First-principles data

We ran GGA-PBEsol on Eu2SnTiO6 (P4/mmm, tetragonal) and found that its formation energy is -2.8 eV/atom.

We ran PBE+U on MnFe3P4O16 (Pm, monoclinic) and found that its formation energy is -2.4 eV/atom.

We ran GGA-PBEsol on Mo2Pt3 (P-3m1, trigonal) and found that its formation energy is 0.1 eV/atom.

When Dy2Ti3Ni9As7 (P-6, hexagonal) is calculated with GGA-PBE, the formation energy is -0.8 eV/atom.